First-principles data

Sc3Ag2Zn in P4/mmm, on the lattice of Sc3Ni2Zn / MS-PBEl / mean density of states in a window of roughly ±0.2 eV centred on EF: 0.664 states/eV per atom
Cs2VI3F in Immm, no. 71, +2% uniaxial deformation along [010] / LDA / mean density of states in a window of roughly ±0.2 eV centred on EF: 0.456 states/eV per atom / spin polarisation of the electronic states near the Fermi level: 100 % / maximum atom-resolved spin moment: 2.903 μB
RaAu2Cl6 in Immm, no. 71 / optB86b-vdW / mean density of states in a window of roughly ±0.2 eV centred on EF: 0.172 states/eV per atom
VF2Cl2 in P2/c, no. 13, at p = 4.5 GPa / LDA / mean density of states in a window of roughly ±0.2 eV centred on EF: 0.680 states/eV per atom / spin polarisation of the electronic states near the Fermi level: 100 % / maximum atom-resolved spin moment: 1.127 μB